{"compound": "planar-constrained layered hexagonal phase of AlN with boron occupying entire c-axis columns at a cation fraction of 8.33%", "system": "Al₄₄B₄N₄₈ supercell, cell shape and volume relaxed to zero stress", "method": "DFT (LDA)", "remark": "not checked against measurements", "total energy relative to the wurtzite structure [meV per formula unit]": 286.2}
{"compound": "amorphous HfO2 with 6.7 OH per nm²", "system": "reaction MoO2Cl2 → MoO2Cl* + Cl* at a full inhibitor layer of ethanol (bound by EtOH + OH* → C2H5O* + H2O; 5.9 per nm²), 1.19 nm² cell, gas at 10 Pa", "method": "transition-state theory on optB88-vdW//r2SCAN+rVV10", "remark": "not checked against measurements; one patch of a glass that a learned potential made; the product can fall back, so it assumes a further step that takes 1 s; with estimated vibrations", "log10 of net reaction events per site per second at 250 °C, disregarding competing reactions": -19.1, "log10 of net reaction events per site per second at 400 °C, disregarding competing reactions": -17.9, "log10 of net reaction events per site per second at 550 °C, disregarding competing reactions": -17.1}
{"compound": "CH₂C(C)C(C)CH₂O* dissociation to CH₂C(C)C(C)CH₂* + O* at the (0001) surface of ruthenium", "method": "rev-vdW-DF2", "remark": "not checked against measurements", "ΔE of reaction with adsorbates at infinite separation [eV]": -1.21}
{"compound": "Si(100)-(2×1):H with one H per dimer atom", "system": "reaction AcOH → C2H4O2* (in which the surface's Si-Si bond parts; AcOH = acetic acid), slab cell with a surface area of 1.18 nm²", "method": "HSE06-D3(BJ)//r2SCAN+rVV10", "remark": "r2SCAN+rVV10 missed its lab check on barriers", "barrier height measured from the adsorbed state [eV]": 1.56, "transition-state level, with the zero of energy at the separated reactants [eV]": 1.20}